First-principles data

1. Si vacancy near the interface of nitrided SiO2 on the polar faces of 4H-SiC, 0.6 Å into the 4H-SiC from interface 1, the Si face, (0001), of 4H-SiC against nitrided SiO2, at a site bonded to 3 C + 1 N: TASK (remark: one site in one model; a broken-symmetry spin state; the same calculation in HSE06 missed its lab check) effective correlation energy U (charge -2) 0.99 eV
2. clean ZrN(100) surface after uptake of 9.5 Br atoms/nm², removal of one surface atom as ZrBr4(g), 0.84 nm² cell: RPBE//r2SCAN+rVV10 (remark: not checked against measurements; an upper bound) removal energy (at the easiest site found, with any ligands taken from the surface) -0.85 eV
3. Ti/Cu(110) (single adatom, 1.5% biaxial tensile strain): r2SCAN+rVV10 (remark: not checked against measurements; the adatom is metastable, as it's lower once it enters or rearranges the surface; a lower route may have been missed) barrier for exchange with a surface atom 0.315 eV
4. Ca-W co-doped m-HfO2 (P21/c), 3.12 cat% Ca and 3.12 cat% W, stress-free, one quasi-random Hf30CaWO64 cell: DFT-HSE06 mean static permittivity (at fixed strain) 17.6, lowest principal static permittivity (at fixed strain) 14.6, middle principal static permittivity (at fixed strain) 18.2, highest principal static permittivity (at fixed strain) 20.0
5. hexagonal molybdenum phosphide (MoP) [No. 187], Sc on the Mo site (Sc_Mo), rich limits set by the pure elements or spontaneous vacancies, ignoring other compounds: PBEsol on r2SCAN geometries (remark: not checked against measurements) solution energy (Mo-rich, Sc from bulk Sc) -0.53 eV, solution energy (P-rich, Sc from bulk Sc) -2.06 eV
6. zinc-blende ZnS(110) with as many H2S as top-layer Zn, one in three dissociated to SH and H, surface S atom (bonded to 3 Zn, and to Zn of the adsorbate; 2.0 Å below the adsorbate-free surface's top heavy atom) beside the adsorbed product of the step S-H* + ZnEt2 → S-ZnEt* + C2H6, coverage 0.82 per nm²: r2SCAN ΔSCF on r2SCAN+rVV10 geometries (remark: its lab check passed, but had no case like this; the surface is metastable, as it has a lower form; the product may have lower forms) core-level S 2p3/2 binding energy (from the vacuum level of the adsorbate-free surface, calibrated to one measured line) 166.35 eV, core-level S 2p3/2 binding-energy shift (relative to the substrate's own line) -0.02 eV, initial-state part of the S 2p3/2 shift (relative to the substrate's own line) -0.15 eV, final-state (screening) part of the S 2p3/2 shift (relative to the substrate's own line) 0.13 eV
7. SiH3Cl* → SiH2Cl* + H* on Si-terminated Mo3Si(110) with 8.9 Si/nm² preadsorbed, 1.35 nm² cell: RPBE//rev-vdW-DF2 (remark: not checked against measurements) reaction energy (each species adsorbed separately) -0.64 eV
8. amorphous GaZnO_x (Ga/Zn = 2/1), H atom (neighbours Ga at 1.62 Å (which has 3 O), Zn at 1.88 Å (3 O); nearest O at 2.55 and 2.72 Å) at an O vacancy holding one H (charge 0; as H on metal; the missing O was bonded to 2 Ga and 1 Zn; nearest metals Ga at 1.7 Å, Ga at 1.9 Å, Zn at 2.0 Å, Zn at 3.1 Å and Ga at 3.3 Å): DFT-r2SCAN (remark: a learned potential made the glass; it may ionize in a larger cell; this form is never the stable one in HSE06) net s spin on the atom (in its PAW sphere) 0.025 electrons
9. zinc-blende gallium arsenide, As-Be pair (As_Ga–Be_Ga), in its lowest form at each charge: DFT-HSE06 transition level above the valence band top at a hydrostatic volume change of -1.5% (0/-1) 1.081 eV, transition level above the valence band top at a hydrostatic volume change of +1.5% (0/-1) 1.031 eV, transition level above the valence band top at -2% biaxial strain in the (001) plane in the most favourable orientation (0/-1) 0.998 eV, transition level above the valence band top at +2% biaxial strain in the (001) plane in the most favourable orientation (0/-1) 0.867 eV, transition level above the valence band top at -1% strain under uniaxial stress along [110] in the most favourable orientation (0/-1) 0.997 eV, transition level above the valence band top at +1% strain under uniaxial stress along [110] in the most favourable orientation (0/-1) 1.004 eV
10. h-BN [P63/mmc], C on N's site next to C on N's site, at the measured lattice, charge -1, spin 1/2, about C2v symmetry, nucleus: C with 3 B at 1.48 to 1.50 Å, part of the defect and with the most spin, mean of 2 alike: r2SCAN on HSE06 geometries net spin on the atom (in its Voronoi cell) 0.334 electrons
11. clean (101)-oriented anatase-type TiO2 surface, F atom (bonded to Cl) of intact adsorbed ClF3, coverage 0.86 per nm²: r2SCAN ΔSCF on r2SCAN+rVV10 geometries (remark: not checked against measurements; at best metastable, as a reacted form is lower; less sure, as electrons probably drifted into a level that the hole pulls down) core-level F 1s binding-energy shift (relative to F bonded to Cl in gaseous ClF3, 1.61 Å from its heavy neighbour) -4.03 eV, final-state (screening) part of the F 1s shift (relative to F bonded to Cl in gaseous ClF3, 1.61 Å from its heavy neighbour) -2.69 eV
12. Ru solute at the Σ9 (114)[1-10] STGB in fcc Rh, substituting for Rh, 3.26 solute atoms per nm²: DFT-r2SCAN shortest Ru-Rh distance 2.53 Å, shortest Ru-Ru distance 2.69 Å, Bader charge of the Ru solute 0.22 e, expansion normal to the boundary, relative to the clean one -0.02 Å
13. Ge(100)-2×1 saturated with one SH and one H per dimer (SH groups aligned on one side of the row), band of the Ge-H stretch of GeH bonded to three Ge (4 modes per cell) at the reacting site before the step S-H* + HfCl4 → S-HfCl3* + HCl, 1.3 nm² cell: r2SCAN+rVV10 mean length of the stretching bonds 1.539 Å, Cartesian force constant between the bond's two atoms (along the bond) 15.3 eV/Å²
14. hydroxylated m-HfO2(-111) slab with 2.3 singly coordinated and 2.3 bridge-bonded OH groups per nm² of surface, surface O atom (bonded to 2 Hf, and to Zn of the adsorbate; 0.6 Å below the adsorbate-free surface's top heavy atom) beside the adsorbed product of the step O-H* + O-ZnEt* → (O)2Zn* + C2H6 (earlier: ZnEt2 binds at O-H and loses Et as C2H6), coverage 0.76 per nm²: PBEsol ΔSCF on r2SCAN+rVV10 geometries (remark: its lab check passed, but had no case like this; the product may have lower forms) core-level O 1s binding energy (from the vacuum level of the adsorbate-free surface, calibrated to one measured line) 535.82 eV, core-level O 1s binding-energy shift (relative to the substrate's own line) 0.47 eV
15. the gas-phase insertion SiH(N(CH3)2)3 + GeH2 → CH3N(CH3)Si(GeH3)(N(CH3)2)N(CH3)CH3: r2SCAN-D4//ωB97X-D3(BJ) (remark: the same calculation in ωB97M-V missed its lab check on activation energies) activation enthalpy at 298 K (from separated reactants, singlet path) -66.3 kJ/mol
16. (0001) surface of β-Si3N4 bearing 6.0 NH2 and 6.0 NH per square nanometer, band of the bend of CH bonded to two C and Ru (mixed with the C-C stretch of CH bonded to two C and Ru; the 3rd highest in wavenumber of 4 such; 2 modes per cell) at the reacting site after the step N-H* + RuCp2 → N-Ru(C5H5)* + CpH, 1.5 nm² cell: DFT-PBEsol (remark: not checked against measurements; the product may have lower forms) infrared intensity (per cell, field normal to the surface) 15 km/mol